## RhPd3In4 (P4/mmm)
r2SCAN results
formation energy: -0.5 eV per atom

## Sc4Co2NiGa (R-3m)
r2SCAN results
formation energy: -0.4 eV per atom

## Ag9Ga2Sn (P4/mmm)
r2SCAN results
formation energy: 0.0 eV per atom

## K2Mg2Be3F12 (P213)
r2SCAN results
formation energy: -3.6 eV per atom

## CaYbPBr (R3m)
r2SCAN+rVV10 results
formation energy: -1.8 eV per atom

## K2AgAsI6 (R3)
r2SCAN+rVV10 results
formation energy: -0.8 eV per atom

## NbRu4Al3 (Pmmm)
r2SCAN results
formation energy: -0.7 eV per atom

## Rb3AcU2Se6 (C2/m)
r2SCAN+rVV10 results
formation energy: -1.8 eV per atom

## TaFeNi (Imma)
r2SCAN results
formation energy: -0.1 eV per atom

## Mn2ScInO6 (R3)
r2SCAN+U results
formation energy: -2.4 eV per atom

## KAg2ZrF8 (P-1)
r2SCAN results
formation energy: -2.7 eV per atom

## KNdSiSe4 (P21)
r2SCAN+rVV10 results
formation energy: -1.4 eV per atom